DFT results

We ran spin-polarised G0W0 from r²SCAN+U (with r²SCAN+U's spin-orbit coupling added) on the copper iron rhodium oxide Cu<sub>3</sub>FeRh<sub>4</sub>O<sub>9</sub> in P-6m2 (start: r²SCAN+U) and found that its margin from the conduction edge up to the lowest empty d level by G0W0 from r2SCAN+U with spin-orbit coupling is 0.00 eV. We ran r²SCAN+U on a (210)-oriented surface of β-MnO<sub>2</sub> in P4<sub>2</sub>/mnm (remark: may be polar) and found that its surface energy is 1.52 J/m2.